First-principles data

[HSE06] triclinic Au1 O3 Se1 in No. 2: calculated electronic band gap = 2.62 eV
[r²SCAN] monoclinic Li1 O6 Pr1 Sr1 Te1 in No. 8 (remark: 4f levels left out): calculated electronic band gap = 4.46 eV
[HSE06] trigonal Ga1 Ge1 O3 in No. 162: calculated electronic band gap = 3.93 eV
[HSE06] K4CdCl6 in R-3c: calculated electronic band gap = 5.52 eV
[HSE06+D3] tetragonal Ag2 Hg1 Se4 Si1 in No. 121: calculated electronic band gap = 1.03 eV
[r²SCAN] orthorhombic Al1 Cu1 Hf1 in No. 38: calculated electronic band gap = 0.00 eV
[DD-RSH-CAM with spin-orbit coupling] orthorhombic Ag1 Cs2 S4 V1 in No. 70: calculated electronic band gap = 3.63 eV
[HSE06] orthorhombic Al1 Er4 S2 in No. 63 (remark: 4f levels left out): calculated electronic band gap = 0.00 eV
[r²SCAN+rVV10] rhombohedral Br4 Rb6 S1 in No. 167: calculated electronic band gap = 2.04 eV
[optB86b-vdW] 1T-SiTe2 in P-3m1: calculated electronic band gap = 0.00 eV
[HSE06] orthorhombic As24 Cd11 Fe1 in No. 21: calculated electronic band gap = 1.06 eV
[r²SCAN] orthorhombic Na2 S2 Zn1 in No. 72: calculated electronic band gap = 3.10 eV